Simulation summary

Compound  Space group  Theory  Volume per atom [Å³/atom]
ordered Si0.5Sn0.5  #51  PET-OMAD-S (machine-learned potential)  26.6